Relaxed structures from a DFT study of interstitial F at the metastable form of the coincidence interface of Si-terminated NiSi2(111) with N-terminated TiN(111)

They can include metastable forms and reference structures, such as a clean host or a free molecule. Learned potentials proposed many of the starting structures, and made any amorphous part.

A slab (FN48Ni36Si72Ti36), relaxed in r2SCAN with the first 45 atoms held:
193
Lattice="9.52 3.2978 0 -7.616 6.5957 0 0 0 37.06" pbc="T T F"
Ti 0.23 1.734 12.432
Ti 2.212 3.739 12.417
Ti -0.53 4.455 12.404
Ti -3.425 4.989 12.533
Ti -6.394 5.539 12.548
Ti -2.58 2.3 12.554
Ti 7.956 2.834 12.62
Ti 5.018 3.283 12.619
Ti 4.136 5.991 12.556
Ti 1.374 6.605 12.563
Ti -1.523 7.114 12.591
Ti -4.482 7.619 12.559
N 1.815 2.122 13.595
N -0.968 2.896 13.588
N 1.079 4.915 13.586
N 6.617 3.94 13.657
N -1.768 5.422 13.721
N 0.097 7.712 13.653
N -2.883 8.163 13.653
N 0.018 0.171 13.757
N -3.869 3.402 13.806
N 3.673 4.339 13.753
N -4.79 5.954 13.805
N 2.978 7.175 13.816
Si -5.063 4.414 14.689
Si 0.92 1.249 14.901
Si -1.271 4.122 14.89
Si 2.285 4.577 14.89
Si 6.45 4.294 15.331
Si 0.495 7.688 15.328
Si -3.096 7.839 15.33
Ni -3.22 3.271 15.869
Ni -4.995 6.576 15.873
Ni 2.54 6.683 15.871
Ni 0.652 3.313 16.087
Ni 8.339 3.252 16.106
Ni 4.474 3.402 16.109
Ni -1.339 6.583 16.13
Si -1.232 2.18 16.622
Si 2.574 2.246 16.631
Si 0.606 5.511 16.635
Si 6.363 2.216 16.683
Si -3.17 5.428 16.709
Si 4.391 5.565 16.71
Si 2.633 8.836 16.715
N 0.004 0.007 6.516
N 4.776 1.659 6.526
N 1.918 2.204 6.501
N -0.951 2.757 6.5
N -3.806 3.308 6.519
N 6.666 3.854 6.528
N 3.822 4.407 6.516
N 0.964 4.966 6.5
N -1.897 5.514 6.512
N -4.75 6.053 6.518
N 2.866 7.162 6.52
N 0.007 7.715 6.527
Ti 1.592 0.561 7.322
Ti -1.262 1.108 7.331
Ti 3.501 2.761 7.33
Ti 0.643 3.31 7.298
Ti -2.212 3.861 7.318
Ti -5.069 4.409 7.335
Ti 5.408 4.957 7.342
Ti 2.549 5.506 7.322
Ti -0.311 6.06 7.326
Ti -3.167 6.612 7.337
Ti 1.592 8.252 7.342
Ti 6.355 2.21 7.362
N 0.315 1.654 8.839
N 2.24 3.851 8.838
N -0.625 4.42 8.835
N -2.549 2.211 8.867
N 7.933 2.769 8.886
N 5.084 3.298 8.885
N -3.481 4.961 8.879
N -6.343 5.509 8.883
N 4.133 6.053 8.883
N 1.289 6.622 8.866
N -1.567 7.162 8.881
N -4.426 7.69 8.865
Ti 0.004 0.01 10.014
Ti 1.914 2.192 9.978
Ti -0.96 2.765 9.973
Ti -3.813 3.312 10.035
Ti 3.82 4.407 10.012
Ti 0.976 4.97 9.973
Ti -1.896 5.513 9.998
Ti -4.752 6.046 10.036
Ti 2.873 7.166 10.043
Ti 6.653 3.863 10.066
Ti 0.024 7.722 10.061
Ti -2.845 8.24 10.059
N 1.581 0.55 11.249
N 0.642 3.308 11.178
N -2.215 3.877 11.239
N 2.562 5.499 11.249
N 6.355 2.213 11.345
N 3.509 2.708 11.267
N -5.07 4.408 11.297
N 8.212 4.426 11.269
N 5.385 4.945 11.3
N -0.269 6.092 11.258
N -3.146 6.6 11.29
N 1.591 8.277 11.3
Si -3.192 3.299 18.178
Si -5.031 6.577 18.178
Si 2.565 6.649 18.179
Si 0.657 3.311 18.301
Si 8.323 3.319 18.313
Si 4.427 3.361 18.316
Si -1.276 6.564 18.33
Ni -1.289 2.227 19.033
Ni 2.569 2.159 19.032
Ni 6.361 2.221 19.016
Ni 0.687 5.544 19.029
Ni -3.18 5.469 19.083
Ni 4.435 5.554 19.084
Ni 2.596 8.809 19.088
Si 0.643 1.121 19.798
Si -1.237 4.419 19.788
Si 2.551 4.391 19.777
Si 6.344 4.424 19.801
Si -3.148 7.685 19.808
Si 0.662 7.726 19.804
Si -5.063 4.416 19.866
Si -1.263 2.219 21.363
Si 2.571 2.177 21.358
Si 6.361 2.222 21.359
Si -3.168 5.495 21.387
Si 0.667 5.528 21.352
Si 4.452 5.529 21.387
Si 2.567 8.804 21.392
Ni 0.643 1.112 22.14
Ni -1.23 4.432 22.113
Ni 2.554 4.374 22.094
Ni 6.354 4.419 22.141
Ni 0.636 7.726 22.144
Ni -5.068 4.418 22.208
Ni -3.132 7.691 22.153
Si -3.136 3.329 22.91
Si 0.646 3.309 22.9
Si 4.459 3.299 22.907
Si 8.257 3.322 22.929
Si -5.055 6.628 22.94
Si 2.534 6.583 22.877
Si -1.24 6.608 22.961
Si 2.552 4.372 24.439
Si 0.654 1.108 24.496
Si -5.069 4.431 24.517
Si -1.247 4.433 24.468
Si 6.369 4.418 24.486
Si -3.126 7.703 24.51
Si 0.632 7.723 24.491
Ni 2.511 6.554 25.147
Ni -3.131 3.346 25.199
Ni 0.638 3.303 25.204
Ni 4.467 3.306 25.213
Ni 8.262 3.331 25.252
Ni -5.04 6.645 25.259
Ni -1.232 6.603 25.306
Si 4.458 5.53 25.921
Si 2.556 8.773 25.92
Si -1.281 2.213 26.058
Si 2.574 2.232 26.063
Si 6.375 2.228 26.078
Si -3.164 5.54 26.108
Si 0.646 5.489 26.097
Si 0.599 3.252 27.489
Si 2.489 6.533 27.534
Si -3.171 3.386 27.575
Si 4.51 3.366 27.624
Si -1.236 6.625 27.743
Si 8.359 3.355 27.759
Si -5.099 6.745 27.783
Ni 4.459 5.601 28.113
Ni 2.621 8.65 28.102
Ni -1.365 2.302 28.327
Ni 6.406 2.254 28.34
Ni 2.619 2.403 28.328
Ni 0.651 5.434 28.426
Ni -3.2 5.564 28.388
Ni 0.656 1.063 28.91
Si -1.355 4.458 29.148
Si -3.145 7.787 29.136
Si 6.271 4.483 29.168
Si 0.709 7.73 29.194
Si -5.047 4.4 29.324
Si 2.705 4.554 29.269
Si 0.658 3.133 29.95
Si 2.502 9.069 30.335
Si 4.51 5.549 30.542
F -3.22 7.828 30.736

A slab (FN48Ni36Si72Ti36), relaxed in r2SCAN with the first 45 atoms held:
193
Lattice="9.52 3.2978 0 -7.616 6.5957 0 0 0 37.06" pbc="T T F"
Ti 0.23 1.734 12.432
Ti 2.212 3.739 12.417
Ti -0.53 4.455 12.404
Ti -3.425 4.989 12.533
Ti -6.394 5.539 12.548
Ti -2.58 2.3 12.554
Ti 7.956 2.834 12.62
Ti 5.018 3.283 12.619
Ti 4.136 5.991 12.556
Ti 1.374 6.605 12.563
Ti -1.523 7.114 12.591
Ti -4.482 7.619 12.559
N 1.815 2.122 13.595
N -0.968 2.896 13.588
N 1.079 4.915 13.586
N 6.617 3.94 13.657
N -1.768 5.422 13.721
N 0.097 7.712 13.653
N -2.883 8.163 13.653
N 0.018 0.171 13.757
N -3.869 3.402 13.806
N 3.673 4.339 13.753
N -4.79 5.954 13.805
N 2.978 7.175 13.816
Si -5.063 4.414 14.689
Si 0.92 1.249 14.901
Si -1.271 4.122 14.89
Si 2.285 4.577 14.89
Si 6.45 4.294 15.331
Si 0.495 7.688 15.328
Si -3.096 7.839 15.33
Ni -3.22 3.271 15.869
Ni -4.995 6.576 15.873
Ni 2.54 6.683 15.871
Ni 0.652 3.313 16.087
Ni 8.339 3.252 16.106
Ni 4.474 3.402 16.109
Ni -1.339 6.583 16.13
Si -1.232 2.18 16.622
Si 2.574 2.246 16.631
Si 0.606 5.511 16.635
Si 6.363 2.216 16.683
Si -3.17 5.428 16.709
Si 4.391 5.565 16.71
Si 2.633 8.836 16.715
N 0.004 0.007 6.516
N 4.776 1.659 6.526
N 1.918 2.204 6.501
N -0.951 2.757 6.5
N -3.806 3.308 6.519
N 6.666 3.854 6.528
N 3.822 4.407 6.516
N 0.964 4.966 6.5
N -1.897 5.514 6.512
N -4.75 6.053 6.518
N 2.866 7.162 6.52
N 0.007 7.715 6.527
Ti 1.592 0.561 7.322
Ti -1.262 1.108 7.331
Ti 3.501 2.761 7.33
Ti 0.643 3.31 7.297
Ti -2.212 3.861 7.318
Ti -5.069 4.409 7.335
Ti 5.408 4.957 7.342
Ti 2.549 5.506 7.322
Ti -0.311 6.06 7.326
Ti -3.167 6.612 7.337
Ti 1.592 8.252 7.342
Ti 6.355 2.21 7.362
N 0.315 1.654 8.839
N 2.24 3.852 8.838
N -0.624 4.42 8.835
N -2.549 2.211 8.867
N 7.933 2.769 8.886
N 5.084 3.298 8.885
N -3.481 4.961 8.879
N -6.343 5.509 8.883
N 4.133 6.053 8.883
N 1.289 6.622 8.866
N -1.567 7.162 8.881
N -4.426 7.69 8.865
Ti 0.004 0.01 10.014
Ti 1.914 2.192 9.978
Ti -0.959 2.765 9.973
Ti -3.813 3.312 10.035
Ti 3.82 4.407 10.013
Ti 0.976 4.97 9.973
Ti -1.896 5.514 9.998
Ti -4.751 6.046 10.036
Ti 2.873 7.166 10.043
Ti 6.653 3.863 10.066
Ti 0.024 7.722 10.061
Ti -2.845 8.24 10.06
N 1.581 0.55 11.249
N 0.642 3.308 11.178
N -2.216 3.877 11.238
N 2.562 5.499 11.249
N 6.355 2.213 11.345
N 3.509 2.708 11.268
N -5.07 4.408 11.297
N 8.212 4.426 11.269
N 5.385 4.945 11.3
N -0.269 6.092 11.258
N -3.146 6.6 11.29
N 1.592 8.277 11.301
Si -3.192 3.3 18.176
Si -5.031 6.577 18.179
Si 2.565 6.648 18.179
Si 0.657 3.314 18.302
Si 8.325 3.32 18.314
Si 4.429 3.36 18.316
Si -1.276 6.564 18.331
Ni -1.29 2.231 19.029
Ni 2.57 2.159 19.028
Ni 6.363 2.222 19.014
Ni 0.685 5.546 19.034
Ni -3.181 5.467 19.081
Ni 4.438 5.553 19.083
Ni 2.598 8.807 19.087
Si 0.641 1.121 19.791
Si -1.238 4.42 19.792
Si 2.553 4.392 19.775
Si 6.347 4.424 19.801
Si -3.146 7.684 19.804
Si 0.663 7.729 19.808
Si -5.062 4.414 19.869
Si -1.263 2.224 21.36
Si 2.574 2.178 21.355
Si 6.366 2.224 21.358
Si -3.167 5.494 21.387
Si 0.67 5.533 21.358
Si 4.458 5.529 21.387
Si 2.571 8.804 21.393
Ni 0.639 1.115 22.124
Ni -1.229 4.436 22.122
Ni 2.56 4.376 22.087
Ni 6.362 4.42 22.141
Ni -3.126 7.69 22.142
Ni -5.065 4.415 22.214
Ni 0.641 7.734 22.152
Si -3.132 3.326 22.918
Si 0.651 3.31 22.892
Si 4.466 3.298 22.905
Si 8.262 3.33 22.944
Si -5.057 6.633 22.927
Si 2.534 6.581 22.884
Si -1.236 6.613 22.967
Si 2.559 4.374 24.43
Si 0.646 1.113 24.481
Si -5.069 4.429 24.523
Si -1.246 4.434 24.478
Si 6.375 4.424 24.49
Si -3.122 7.703 24.496
Si 0.635 7.735 24.5
Ni -3.13 3.342 25.216
Ni 0.649 3.304 25.188
Ni 4.475 3.301 25.205
Ni 2.503 6.549 25.157
Ni -5.049 6.659 25.232
Ni 8.264 3.347 25.283
Ni -1.229 6.611 25.314
Si 4.456 5.524 25.92
Si 2.564 8.777 25.926
Si -1.272 2.233 26.1
Si 2.58 2.241 26.068
Si 6.382 2.231 26.093
Si -3.171 5.544 26.08
Si 0.635 5.486 26.122
Si 0.635 3.264 27.455
Si 2.484 6.519 27.547
Si -3.149 3.417 27.624
Si 4.522 3.37 27.592
Si -5.123 6.757 27.704
Si 8.364 3.391 27.798
Si -1.241 6.616 27.753
Ni 4.472 5.6 28.11
Ni 2.619 8.635 28.109
Ni -3.237 5.602 28.342
Ni 6.419 2.266 28.367
Ni -1.322 2.381 28.396
Ni 2.631 2.415 28.354
Ni 0.635 5.416 28.467
Ni 0.672 1.036 28.889
Si -3.145 7.793 29.064
Si 6.301 4.531 29.163
Si 0.712 7.715 29.2
Si -5.035 4.407 29.306
Si -1.403 4.528 29.311
Si 2.722 4.581 29.291
Si 0.773 3.105 29.88
Si 2.491 9.072 30.335
Si 4.537 5.57 30.548
F -1.682 4.736 30.882

A slab (FN48Ni36Si72Ti36), relaxed in r2SCAN with the first 45 atoms held:
193
Lattice="9.52 3.2978 0 -7.616 6.5957 0 0 0 37.06" pbc="T T F"
Ti 0.23 1.734 12.432
Ti 2.212 3.739 12.417
Ti -0.53 4.455 12.404
Ti -3.425 4.989 12.533
Ti -6.394 5.539 12.548
Ti -2.58 2.3 12.554
Ti 7.956 2.834 12.62
Ti 5.018 3.283 12.619
Ti 4.136 5.991 12.556
Ti 1.374 6.605 12.563
Ti -1.523 7.114 12.591
Ti -4.482 7.619 12.559
N 1.815 2.122 13.595
N -0.968 2.896 13.588
N 1.079 4.915 13.586
N 6.617 3.94 13.657
N -1.768 5.422 13.721
N 0.097 7.712 13.653
N -2.883 8.163 13.653
N 0.018 0.171 13.757
N -3.869 3.402 13.806
N 3.673 4.339 13.753
N -4.79 5.954 13.805
N 2.978 7.175 13.816
Si -5.063 4.414 14.689
Si 0.92 1.249 14.901
Si -1.271 4.122 14.89
Si 2.285 4.577 14.89
Si 6.45 4.294 15.331
Si 0.495 7.688 15.328
Si -3.096 7.839 15.33
Ni -3.22 3.271 15.869
Ni -4.995 6.576 15.873
Ni 2.54 6.683 15.871
Ni 0.652 3.313 16.087
Ni 8.339 3.252 16.106
Ni 4.474 3.402 16.109
Ni -1.339 6.583 16.13
Si -1.232 2.18 16.622
Si 2.574 2.246 16.631
Si 0.606 5.511 16.635
Si 6.363 2.216 16.683
Si -3.17 5.428 16.709
Si 4.391 5.565 16.71
Si 2.633 8.836 16.715
N -3.781 3.273 4.141
N -3.73 3.236 5.232
N -0.026 0.032 6.527
N 1.942 2.203 6.46
F 6.65 3.884 6.529
N 0.988 4.964 6.462
N -1.911 5.435 6.533
N -4.751 5.981 6.531
N 2.918 7.176 6.545
N -0.019 7.731 6.518
N -2.803 8.245 6.537
N -1.007 2.738 6.552
N 3.944 4.447 6.558
Ti 1.61 0.569 7.313
Ti 3.512 2.745 7.328
Ti 0.673 3.311 7.28
Ti 2.563 5.517 7.325
Ti -0.292 6.035 7.312
Ti -3.172 6.568 7.346
Ti 1.584 8.255 7.348
Ti -1.155 1.141 7.486
Ti -1.272 8.675 7.486
Ti -2.107 3.89 7.556
Ti -5.158 4.487 7.563
Ti 5.313 4.901 7.688
N 0.319 1.645 8.778
N 7.93 2.77 8.845
N 5.093 3.32 8.843
N 2.231 3.844 8.797
N -0.628 4.414 8.781
N -3.479 4.945 8.839
N -6.332 5.498 8.829
N 6.963 5.501 8.829
N 4.148 6.044 8.845
N 1.292 6.608 8.823
N -1.563 7.173 8.822
N -4.423 7.694 8.822
Ti 1.899 2.187 9.977
Ti -0.969 2.751 10.032
Ti 0.943 4.96 9.963
Ti -1.914 5.543 10.026
Ti -7.576 6.56 10.034
Ti 4.761 1.67 10.08
Ti -3.798 3.312 10.112
Ti 6.676 3.875 10.107
Ti 3.793 4.41 10.059
Ti -4.71 6.05 10.057
Ti 2.888 7.131 10.058
Ti 0.049 7.726 10.089
N 1.586 0.549 11.248
N 0.649 3.308 11.177
N -2.208 3.887 11.25
N 6.359 2.211 11.346
N 3.503 2.704 11.271
N -5.072 4.411 11.304
N 8.229 4.41 11.282
N 5.383 4.94 11.311
N 2.541 5.49 11.261
N -0.265 6.092 11.256
N -3.141 6.618 11.302
N 1.6 8.27 11.305
Si -3.193 3.3 18.177
Si -5.031 6.578 18.179
Si 2.564 6.65 18.179
Si 0.655 3.313 18.302
Si 8.322 3.321 18.314
Si 4.427 3.361 18.317
Si -1.276 6.565 18.331
Ni -1.291 2.23 19.034
Ni 2.567 2.16 19.029
Ni 6.361 2.222 19.014
Ni 0.686 5.545 19.031
Ni -3.18 5.469 19.08
Ni 4.435 5.555 19.083
Ni 2.595 8.811 19.088
Si 0.64 1.123 19.798
Si -1.238 4.42 19.792
Si 2.551 4.392 19.777
Si 6.344 4.425 19.801
Si -3.148 7.686 19.804
Si 0.66 7.728 19.806
Si -5.064 4.418 19.864
Si -1.264 2.222 21.364
Si 2.57 2.179 21.357
Si 6.362 2.225 21.357
Si -3.168 5.497 21.385
Si 0.668 5.53 21.354
Si 4.453 5.532 21.387
Si 2.565 8.808 21.394
Ni 0.64 1.117 22.14
Ni -1.231 4.434 22.12
Ni 2.556 4.376 22.095
Ni 6.355 4.423 22.141
Ni -3.132 7.694 22.141
Ni 0.634 7.729 22.148
Ni -5.068 4.422 22.206
Si -3.139 3.331 22.913
Si 0.647 3.313 22.905
Si 4.462 3.298 22.91
Si 8.256 3.325 22.933
Si -5.054 6.633 22.939
Si 2.534 6.586 22.875
Si -1.245 6.612 22.965
Si 2.552 4.374 24.439
Si 0.649 1.112 24.496
Si -5.072 4.436 24.513
Si -1.249 4.433 24.473
Si 6.37 4.424 24.485
Si -3.128 7.708 24.496
Si 0.628 7.725 24.493
Ni 2.509 6.558 25.145
Ni -3.138 3.349 25.208
Ni 0.642 3.307 25.214
Ni 4.472 3.306 25.214
Ni 8.259 3.331 25.263
Ni -1.241 6.606 25.311
Ni -5.04 6.655 25.255
Si 4.451 5.529 25.923
Si 2.562 8.778 25.92
Si -1.284 2.218 26.057
Si 2.577 2.238 26.083
Si 6.378 2.229 26.09
Si -3.173 5.543 26.118
Si 0.642 5.493 26.097
Si 0.6 3.244 27.499
Si 2.479 6.535 27.532
Si -3.183 3.395 27.586
Si 4.502 3.368 27.598
Si -1.251 6.622 27.721
Si -5.113 6.75 27.742
Si 8.351 3.356 27.773
Ni 4.443 5.603 28.115
Ni 2.618 8.652 28.1
Ni -1.376 2.306 28.322
Ni 6.397 2.25 28.365
Ni 2.625 2.404 28.364
Ni 0.643 5.437 28.423
Ni -3.217 5.572 28.417
Ni 0.648 1.065 28.903
Si -1.352 4.455 29.137
Si -3.155 7.796 29.092
Si 6.26 4.5 29.156
Si 0.72 7.728 29.189
Si -5.065 4.401 29.327
Si 2.691 4.565 29.286
Si 0.674 3.128 29.96
Si 2.485 9.071 30.338
Si 4.506 5.555 30.546

A slab (N48Ni36Si72Ti36), relaxed in r2SCAN with the first 45 atoms held:
192
Lattice="9.52 3.2978 0 -7.616 6.5957 0 0 0 37.06" pbc="T T F"
Ti 0.23 1.734 12.432
Ti 2.212 3.739 12.417
Ti -0.53 4.455 12.404
Ti -3.425 4.989 12.533
Ti -6.394 5.539 12.548
Ti -2.58 2.3 12.554
Ti 7.956 2.834 12.62
Ti 5.018 3.283 12.619
Ti 4.136 5.991 12.556
Ti 1.374 6.605 12.563
Ti -1.523 7.114 12.591
Ti -4.482 7.619 12.559
N 1.815 2.122 13.595
N -0.968 2.896 13.588
N 1.079 4.915 13.586
N 6.617 3.94 13.657
N -1.768 5.422 13.721
N 0.097 7.712 13.653
N -2.883 8.163 13.653
N 0.018 0.171 13.757
N -3.869 3.402 13.806
N 3.673 4.339 13.753
N -4.79 5.954 13.805
N 2.978 7.175 13.816
Si -5.063 4.414 14.689
Si 0.92 1.249 14.901
Si -1.271 4.122 14.89
Si 2.285 4.577 14.89
Si 6.45 4.294 15.331
Si 0.495 7.688 15.328
Si -3.096 7.839 15.33
Ni -3.22 3.271 15.869
Ni -4.995 6.576 15.873
Ni 2.54 6.683 15.871
Ni 0.652 3.313 16.087
Ni 8.339 3.252 16.106
Ni 4.474 3.402 16.109
Ni -1.339 6.583 16.13
Si -1.232 2.18 16.622
Si 2.574 2.246 16.631
Si 0.606 5.511 16.635
Si 6.363 2.216 16.683
Si -3.17 5.428 16.709
Si 4.391 5.565 16.71
Si 2.633 8.836 16.715
N -3.801 3.318 4.107
N -3.761 3.303 5.199
N 1.937 2.211 6.449
N -0.051 0.046 6.526
N -1.044 2.717 6.545
N 3.993 4.461 6.537
N 0.988 4.965 6.453
N -1.914 5.445 6.529
N -4.757 5.994 6.527
N 2.917 7.178 6.539
N -0.034 7.749 6.521
N -2.788 8.259 6.538
Ti 1.591 0.577 7.298
Ti 3.529 2.76 7.298
Ti 0.655 3.308 7.256
Ti 2.578 5.515 7.302
Ti -0.292 6.044 7.3
Ti -3.174 6.585 7.336
Ti 1.57 8.266 7.329
Ti -1.19 1.133 7.528
Ti -2.116 3.892 7.54
Ti -1.269 8.689 7.542
Ti -5.162 4.501 7.558
Ti 5.336 4.905 7.713
N 0.306 1.646 8.785
N 5.092 3.321 8.846
N 2.23 3.844 8.786
N -0.633 4.414 8.77
N -3.481 4.95 8.836
N -6.334 5.499 8.824
N 6.965 5.504 8.84
N 4.158 6.036 8.843
N 1.294 6.607 8.819
N -1.565 7.176 8.835
N -4.427 7.699 8.819
N 7.936 2.763 8.856
Ti 1.9 2.189 9.963
Ti -0.978 2.747 10.022
Ti 0.942 4.962 9.954
Ti -1.915 5.546 10.022
Ti 1.938 9.855 10.023
Ti 4.762 1.675 10.072
Ti -3.799 3.306 10.093
Ti 6.67 3.873 10.126
Ti 3.787 4.4 10.056
Ti -4.712 6.051 10.056
Ti 2.884 7.131 10.06
Ti 0.048 7.728 10.081
N 1.582 0.549 11.243
N 0.646 3.307 11.172
N 6.357 2.208 11.348
N 3.493 2.7 11.27
N -2.209 3.894 11.251
N -5.072 4.409 11.302
N 8.228 4.412 11.283
N 5.381 4.941 11.313
N 2.542 5.488 11.257
N -0.265 6.092 11.254
N -3.142 6.618 11.301
N 1.603 8.268 11.307
Si -3.193 3.299 18.177
Si -5.032 6.577 18.18
Si 2.564 6.65 18.179
Si 0.654 3.312 18.302
Si 8.321 3.32 18.314
Si 4.427 3.36 18.317
Si -1.277 6.565 18.33
Ni -1.292 2.229 19.034
Ni 2.566 2.159 19.029
Ni 6.36 2.222 19.014
Ni 0.685 5.544 19.03
Ni -3.18 5.468 19.08
Ni 4.434 5.554 19.083
Ni 2.594 8.81 19.088
Si 0.639 1.122 19.798
Si -1.239 4.419 19.792
Si 2.55 4.391 19.777
Si 6.343 4.424 19.802
Si -3.149 7.685 19.804
Si 0.66 7.727 19.806
Si -5.064 4.417 19.864
Si -1.265 2.221 21.364
Si 2.569 2.178 21.357
Si 6.361 2.224 21.357
Si -3.169 5.495 21.384
Si 0.667 5.529 21.354
Si 4.452 5.531 21.387
Si 2.564 8.806 21.393
Ni 0.639 1.115 22.14
Ni -1.232 4.433 22.12
Ni 2.555 4.374 22.095
Ni 6.354 4.421 22.142
Ni -3.133 7.692 22.14
Ni 0.634 7.727 22.148
Ni -5.069 4.421 22.206
Si -3.14 3.33 22.913
Si 0.645 3.311 22.905
Si 4.461 3.297 22.91
Si 8.255 3.324 22.933
Si -5.055 6.632 22.939
Si 2.533 6.584 22.875
Si -1.246 6.61 22.965
Si 2.551 4.372 24.439
Si 0.648 1.11 24.496
Si -5.072 4.434 24.513
Si -1.25 4.431 24.473
Si 6.369 4.422 24.485
Si -3.129 7.706 24.496
Si 0.627 7.723 24.493
Ni 2.508 6.556 25.145
Ni -3.139 3.348 25.208
Ni 0.641 3.305 25.214
Ni 4.471 3.304 25.214
Ni 8.258 3.329 25.263
Ni -1.242 6.604 25.31
Ni -5.041 6.653 25.255
Si 4.45 5.527 25.923
Si 2.561 8.776 25.92
Si -1.285 2.216 26.057
Si 2.575 2.236 26.083
Si 6.377 2.227 26.091
Si -3.174 5.541 26.118
Si 0.641 5.491 26.096
Si 0.599 3.242 27.499
Si 2.478 6.533 27.532
Si -3.184 3.393 27.586
Si 4.501 3.365 27.598
Si -1.252 6.619 27.721
Si -5.114 6.748 27.742
Si 8.35 3.353 27.773
Ni 4.441 5.6 28.115
Ni 2.616 8.65 28.1
Ni -1.377 2.304 28.322
Ni 6.395 2.248 28.365
Ni 2.624 2.401 28.364
Ni 0.642 5.435 28.423
Ni -3.218 5.569 28.417
Ni 0.647 1.063 28.903
Si -1.353 4.453 29.137
Si -3.156 7.794 29.092
Si 6.259 4.497 29.156
Si 0.718 7.726 29.189
Si -5.067 4.398 29.326
Si 2.69 4.563 29.286
Si 0.674 3.126 29.96
Si 2.483 9.069 30.338
Si 4.505 5.553 30.546
